Calculated properties

[r²SCAN+D3(BJ)] ZrSeTe (P3m1): formation energy = -1.32 eV per atom
[PBE0] ordered In0.6Al0.4Sb0.6As0.4 (Cm), under 1 GPa: calculated minimum direct energy gap = 1.494 eV
[HSEsol] MnAgIn2Te4 (I-42m), +1.5% (001) biaxial strain: magnetization M = 0.51 μB per atom
[PBEsol+SOC] V2CrGaO6 (R3): magnetization M = 0.10 μB per atom